First-principles data

With r2SCAN, we obtain for Ba3Er4O9 (R32) (remark: 4f levels left out) a calculated lowest direct bandgap of 3.86 eV.

With r2SCAN+rVV10, we obtain for CsLa$_{2}$CuSe$_{4}$ (Cmcm, orthorhombic) a calculated lowest direct bandgap of 1.22 eV.

With r2SCAN+rVV10, we obtain for BaAsS$_{2}$ (P2$_{1}$/c, monoclinic) a calculated lowest direct bandgap of 1.59 eV.

Calculations on TlAs2O6 (P-31m) with r2SCAN yield a calculated lowest direct bandgap of 1.88 eV and a bandgap calculated with spin–orbit coupling (SOC) of 1.51 eV.

Calculations on InSbSe (Cm, monoclinic) with r2SCAN+rVV10 yield a calculated lowest direct bandgap of 1.64 eV and a bandgap calculated with spin–orbit coupling (SOC) of 1.16 eV.

Calculations on Sc2GeS4 (Pnma) with r2SCAN yield a calculated lowest direct bandgap of 1.45 eV.

With r2SCAN, we obtain for CaMgP$_{2}$O$_{7}$ (P$\bar{1}$, triclinic) a calculated lowest direct bandgap of 6.10 eV.

With r2SCAN, we obtain for AlCr5S8 (F-43m) a calculated lowest direct bandgap of 0.83 eV.